We ran r2SCAN on CaIrSn5 (P4/mmm, tetragonal) and found that its theoretical E_gap is 0.00 eV.